First-principles data

Formula  Space group  System  Functional  Result  experiment
delafossite CuRhO2  R-3m  (10-10) surface, 3.5 Å film  PET-OMAD-S (machine-learned potential)  surface energy 1.20 J m-2  -
(001) face-centered cubic platinum surface  -  slab thickness = 17.9 Å  DFT-PBE  workfunction 5.64 eV  Pt (Fm-3m): work function = 5.32 eV (effective work function)